IrZr2 (I4/mmm) by PBE -> magnetic moment per atom 0.00 μ_B/atom
OsLu2 (I4/mcm) by PBE -> D_calc 13.07 g/cc, atomization energy per atom 5.87 eV/atom, total density of states (TDOS) at E_F 0.59 per eV per atom
H3CO–Si(CH2)–O–Si(O)(O)–F dimer under +1% strain by VASP (PBE, initial state) -> O 1s binding energy shift -0.37 eV, Si 2p chemical shift for the right-hand atom 2.01 eV
Al3AuRu2 (P4/mmm) by r2SCAN -> D_calc 9.47 g/cc, formation energy with respect to competing phases 9 meV/atom, atomization energy per atom 5.16 eV/atom, total density of states (TDOS) at E_F 0.21 per eV per atom
Si: the Si(001) surface with 2 As, 1 P and 1 H added, structure 6b48cc by our DFT code (PBEsol) -> energy change from the start 0.57 eV
SrLaNi4 (F-43m) by r2SCAN+rVV10 -> ΔE_f -0.09 eV/atom
BeCuLa3S6 (P63) by r2SCAN -> V/N 25.1 Å3/atom
TaHg2TlO6(0001) slab (R-3), another cut by r2SCAN+rVV10 (remark: may be polar) -> surface energy γ 1.34 J m⁻²
cubic rubidium trifluorocadmate (Pm-3m) by r2SCAN -> D_calc 4.92 g/cc, formation energy with respect to competing phases -13 meV/atom, atomization energy per atom 3.60 eV/atom [experimental value: density = 4.971 g/cm³ (perovskite (cubic), 298 K, X-ray)]
rock-salt BaS (Fm-3m) by HSE06 -> calculated E_g 3.14 eV [experimental value: band gap = 3.78 eV]
Cs2O (cesium monoxide) (P-3m1), (0001) face by r2SCAN+rVV10 -> ionization potential (semilocal DFT) 1.67 eV, semilocal EA 0.03 eV [experimental value: Cs2O (R-3m): electron affinity = 0.6 eV]
RbCsS2 (Pmmn) by r2SCAN+rVV10 -> ΔE_f -1.11 eV/atom